Q: What does HSE06+rVV10 on r2SCAN+rVV10 geometries give for one Al atom on free-standing monolayer 1T-PtS2 with two S vacancies, one in each face and as close as they can be (remark: the same calculation in r2SCAN+rVV10 missed its lab check; the empty opening is metastable; a lower state that displaces an atom of the sheet isn't counted)?
A: The E_b at the lowest-energy site, relative to the free atom (positive = bound) is 5.45 eV and the energy relative to an adatom on the pristine sheet at its deepest site is -3.78 eV.

Q: What does DFT-PBEsol give for Mo_2 on α-cristobalite SiO₂(101) with 4.9 F/nm² (lowest form found, unreacted with the surface) (remark: the same calculation in r2SCAN+rVV10 missed its lab check; rests on an intact structure that is metastable against reacting with the surface)?
A: The energy gain per atom on clustering of isolated adatoms (positive if clustering is favourable) is 2.33 eV and the energy required to detach a single atom from the cluster onto the bare surface as an isolated adatom is 4.65 eV.

Task: estimate the r2SCAN + Boltzmann transport with a constant mean free path result for ThCr2Si2-type BaRu₂As₂ (r2SCAN structure) (remark: this method missed its lab check).
Answer: apparent carrier concentration from the magnitude of the mean Hall coefficient at 295 K 2.24 ×10²² cm⁻³ and Hall mobility per nanometre of carrier mean free path (T = 295 K) 1.03 cm2/V·s

Q: What does B2GP-PLYP-D3(BJ)//ωB97X-D3(BJ) give for N-atom loss on electron ionization of gaseous N₂H (products: NH⁺ + N + 2 e⁻) (parent molecule: diazenyl radical) (remark: not checked against measurements; a ground state's spin is unsure; the neutral has a lower form)?
A: The thermodynamic threshold energy at 0 K is 19.38 eV.

Task: estimate the r2SCAN+rVV10 result for MoOCl4 adsorbed on bare Pt(111) (1.07 nm² cell) (remark: its electronic state is in doubt).
Answer: Δμ per cell on adsorption (positive for positive end outward) -0.02 e Å, work-function shift on adsorption 0.04 eV, zero-point energy (ZPE) contribution to the adsorption energy 0.00 eV and adsorption entropy ΔS_ads at 250 °C and 1 bar, harmonic approximation -176 J/(mol K)

Q: What does PBEsol ΔSCF on r2SCAN+rVV10 geometries give for a Hf atom (in Cl3Hf; bonded to 3 Cl, and to 3 O of the surface) of the adsorbed product of the step O-H* + HfCl4 → O-HfCl3* + HCl on (111) facet of MgO, hydroxylated to 13.1 bridging OH per nm² (coverage 1.09 per nm²) (remark: its lab check passed, but had no case like this; its calibration, in a metal, may not carry over; the product may have lower forms; less sure for a transition metal in a compound)?
A: The Hf 4f7/2 core ionization energy (relative to the vacuum level of the surface with no adsorbate, calibrated using one experimental peak) is 19.04 eV.

Q: What does transition-state theory with Eckart tunneling on CCSD(T)//ωB97X-D3(BJ) give for the vapor-phase oxidative addition (OA) step Ir(CH₂CHCH₂)(CO)₃ + HCl → IrH(CH₂CHCH₂)Cl(CO)₃ (remark: the same calculation in ωB97M-V missed its lab check on rates; may be far slower at low pressure; its basis overbinds saddles with such heavy atoms, so the barrier is probably too low)?
A: The log₁₀ of the rate coefficient in cm³ molecule⁻¹ s⁻¹ at 100 °C in the high-pressure limit is -27.4, the log₁₀ of the rate coefficient in cm³ molecule⁻¹ s⁻¹ at 200 °C in the high-pressure limit is -24.3, the log₁₀ of the rate coefficient in cm³ molecule⁻¹ s⁻¹ at 300 °C in the high-pressure limit is -22.2 and the log₁₀ of the rate coefficient in cm³ molecule⁻¹ s⁻¹ at 400 °C in the high-pressure limit is -20.7.

Q: What does transition-state theory on r2SCAN+rVV10 (no better than guessing on published processes) give for the initial uptake of bis(ethylcyclopentadienyl)ruthenium after the inhibitor trimethoxy(propyl)silane (100 Pa; a full layer wherever it stays) on bare Ru(0001) against SiOCH (modelled by methylated amorphous SiO₂ with 2.8 Si-CH₃ and 1.4 OH per nm²) (precursor at 10 Pa) (remark: this method missed its lab check on sticking probabilities; first steps on ideal surfaces, not a film's selectivity; one patch of a glass that a learned potential made; the limits are for a further step that takes 1 s or no time; the slab may have a lower form; this approach missed its lab check on selectivity; uptake on Ru(0001) is rough; uptake on SiOCH may be too high)?
A: The lower bound on log10(r_uptake on Ru(0001) / r_uptake on SiOCH) at 150 °C is 4.2 and the upper limit of log10 of the uptake rate on Ru(0001) over that on SiOCH at 150 °C is 8.1.

Q: What does rev-vdW-DF2//r2SCAN+rVV10 give for the reaction H(g) + H* → H2(g) (abstraction by a radical) at a surface N atom on GaN(000-1) with adsorbed H (H on three top atoms in four, 1.05 nm² cell) (remark: r2SCAN+rVV10 missed its lab check on barriers)?
A: The activation energy with respect to the adsorbed reactant is 0.17 eV, the E_TS relative to separated reactants is 0.06 eV, the reverse reaction barrier relative to the adsorbed product state is 0.19 eV and the overall reaction barrier, maximum energy rise from any state to a subsequent state, including product desorption is 0.17 eV.

Task: estimate the rev-vdW-DF2 result for atomic Cl adsorbed on Al-terminated θ-CuAl2(001) precovered with 15.7 Al per nm² (1.46 nm² cell) (remark: the surface itself rearranges).
Answer: net Bader charge of the adsorbate -0.82 e, work-function difference between the surface with and without the adsorbate 0.39 eV and harmonic ν_max of the adsorbate 307 cm⁻¹

Q: What does DFT (LDA) give for Er-substituted rutile TiO₂ (12-f.u. supercell, 2 Er_Ti, 1 oxygen vacancy) (lowest arrangement found, stress-free, space group P1) (remark: not checked against measurements; the rutile cell can't hold a distortion that may lower it; 4f levels left out)?
A: The computed E_g is 1.99 eV.

Q: What does DFT-r2SCAN give for the Na-Cd-Pb compound Na₂CdPb [F-43m] (r2SCAN structure)?
A: The areal ballistic conductance for transport normal to the (001) plane is 0.121 ×10¹⁵ S/m², the areal ballistic conductance for transport normal to the (110) plane is 0.114 ×10¹⁵ S/m² and the areal ballistic conductance for transport normal to the (111) plane is 0.112 ×10¹⁵ S/m².

Q: What does PBEsol on rescaled r2SCAN geometries give for cleavage through a sheet of V on Al sites in the (111) plane of Al [Fm-3m] (3.63 V per nm² or 1 per 4 primitive cells of the plane, neutral cell, cut between atomic planes 2.30 Å apart) (remark: not checked against measurements; may be of another magnetic state)?
A: The change in unrelaxed cleavage energy per V atom with respect to the pristine crystal is 0.61 eV, the σ_max of the rigid traction–separation curve (estimated at the r²SCAN peak position) is 14.9 GPa and the peak traction change Δσ_max/σ_max,0 relative to the pure crystal (estimated at the r²SCAN peak opening) is 22.6 %.

Q: What does PBE0-D3(BJ)//ωB97X-D3(BJ) give for gaseous WO2(OH) (name: hydroxodioxotungsten) (remark: not checked against measurements)?
A: The vertical IP is 9.78 eV, the adiabatic IP is 9.11 eV, the vertical first electron affinity is 1.88 eV, the adiabatic electron affinity is 2.04 eV and the VDE (anion) is 2.20 eV.

Q: What does RPBE//rev-vdW-DF2 give for the breakup of surface-bound Si₃H₈ into surface-bound SiH₃SiH₂SiH₂ and H fragments on (021)-oriented, Si-terminated C49 TiSi₂ (crystal axes chosen so that a < c < b) (remark: not checked against measurements; an adsorbate has partly split)?
A: The ΔE_rxn (species adsorbed separately) is -0.72 eV.

Task: estimate the HSE06 on r2SCAN geometries (VASP) result for N on Si's site at the triple Shockley stacking fault (5,3) on (0001) in SiC [P6₃mc] (4H polytype, Zhdanov numbers counted towards the Si face, charge +1) (remark: not checked against measurements; uncertain by about 0.01 eV from the potential step across the fault).
Answer: energy change on moving the guest from a bulk cubic site on its lower-energy side of the polar fault to the site nearest the fault plane (negative if bound) 0.193 eV and energy change on moving the guest from a bulk cubic site on its lower-energy side of the polar fault to the lowest-energy site near the fault (negative if bound) 0.115 eV

Task: estimate the optB88-vdW//rev-vdW-DF2 result for the dissociation step *RuH(PF₃) → *RuH + *PF₃ on the (0001) facet of Ru (remark: this method puts whole depositions too far uphill; a bond is so stretched that an adsorbate may be little more than its pieces; a ligand is bound by another atom than usual).
Answer: ΔE_rxn (species adsorbed separately) 0.02 eV

Task: estimate the PBEsol on HSE06 geometries result for the In_Si–Zn_Si complex in Si (charge 0, spin 1/2, about Cs symmetry, nucleus: Si with 3 Si at 2.32 to 2.36 Å and 1 In at 2.54 Å, 4.56 Å from the atom with the most spin, mean of 2 alike) (remark: the cell is far too small for this state; the isotropic part lacks core polarization).
Answer: ²⁹Si Fermi contact term -5.91 MHz and anisotropic ²⁹Si hyperfine constant b (A∥ = a + 2b) -5.09 MHz

Q: What does DFT-PBEsol give for antipolar o-HfO₂ (Pbca) with 3.12% Ca cation substitution compensated by 1.56% vacancies on the O sublattice (clamped to the polar phase's (001) plane at 0% biaxial strain, in its own lowest orientation, one quasi-random Hf31CaO63 cell) (remark: not checked against measurements)?
A: The pseudocubic short-axis length is 5.021 Å, the pseudocubic lattice parameter b_pc, with a_pc ≤ b_pc ≤ c_pc is 5.056 Å and the largest of the three pseudocubic cell lengths is 5.232 Å.

Task: estimate the optB88-vdW//rev-vdW-DF2 result for the surface step AlH(CH₃)₂Cl* + RuCl(CO)₃* → Al(CH₃)₂Cl* + RuHCl(CO)₃* on the aluminum-terminated (100) face of RuAl (remark: the same calculation in rev-vdW-DF2 missed its lab check; no saddle, as the path falls straight to the products).
Answer: maximum energy along the proposed reaction path, relative to the separately adsorbed reactants 1.12 eV

Q: What does r2SCAN on HSE06 geometries give for Ga_Sn in rutile SnO₂ (charge +1, spin 1, about C2v symmetry, nucleus: Sn with 6 O at 2.02 to 2.19 Å, 2.19 Å from the atom with the most spin, mean of 2 alike) (remark: the isotropic part lacks core polarization)?
A: The Fermi contact term of the ¹¹⁹Sn hyperfine interaction is 62.0 MHz and the A_dip(¹¹⁹Sn) (A∥ = A_iso + 2A_dip) is 3.01 MHz.

Q: What does a collision-limit estimate on ωB97M-V//PBE0-D3(BJ) give for the gas-phase reaction Pd(dmamp)2 → Pd(dmamp) + dmamp (dmamp: 1-dimethylamino-2-methyl-2-propoxo) (remark: not checked against measurements)?
A: The common logarithm of an upper bound on the high-pressure-limit rate constant in s⁻¹ at 200 °C is -20.9, the common logarithm of an upper bound on the high-pressure-limit rate constant in s⁻¹ at 300 °C is -13.2 and the common logarithm of an upper bound on the high-pressure-limit rate constant in s⁻¹ at 400 °C is -7.8.

Q: What does dielectric-dependent range-separated hybrid r2SCAN give for an adatom of Sb on free-standing monolayer 2H-MoTe2 (remark: such values missed their lab check)?
A: The E(0/+) - E_VBM is 0.56 eV, the E_CBM - E(0/+) is 1.34 eV, the ε(+1/0) vs. vacuum is -4.84 eV, the E(−/0) - E_VBM is 1.61 eV, the E_CBM - E(−/0) is 0.30 eV and the ε(0/-1) vs. vacuum is -3.79 eV.

Q: What does B3LYP-D4/C-PCM give for the intermediate in the aqueous oxidation of the Si-H bond of SiH2F-H by HO2⁻ (3 further explicit waters, etchant at 1 mol/L, multistep oxidation; at this point: adduct)?
A: The Si–H(leaving group) distance is 1.491 Å, the Si-O bond length (entering group) is 1.850 Å and the angle between the newly bound group and the leaving group at the reaction center is 92 deg.